DFT results

Formula & Case & Functional & Activation barrier from the adsorbed reactant [eV] \\
\hline
the reaction ring-C6* → chain-C6* on Ru(10-15) & chain-C6: a chain of bare carbon atoms, ring-C6: a ring of bare carbon atoms & RPBE//rev-vdW-DF2 & 0.40 \\